Simulation summary

| formula | system | method | remark | ¹⁷O quadrupole coupling C_Q (eQV_zz/h) [MHz] |
|---|---|---|---|---|
| amorphous InGaZnO4 generated with a cooling rate of 3 K/ps | O atom (bonded to 1 In, 1 Ga and 2 Zn; 3.74 Å from the defect) at interstitial H (charge +1; as a hydroxyl; nearest metals Zn at 2.5 Å, In at 2.6 Å, Ga at 2.9 Å, Zn at 2.9 Å and Zn at 3.1 Å) | LAK on r2SCAN geometries | such values missed their lab check; a learned potential made the glass; includes a lasting rearrangement of the glass | -1.58 |